Computed values

Task: estimate the r2SCAN on HSE06 geometries result for the N-Mg pair (N_O–Mg_Al) in α-Al₂O₃ (R3̄c, No. 167) (charge 0, spin 1, about C1 symmetry, nucleus: O with 4 Al at 1.85 to 2.01 Å, 2.63 Å from the atom with the most spin).
Answer: ¹⁷O NQCC 1.74 MHz and spin density integrated over the atom's Voronoi cell 0.053 electrons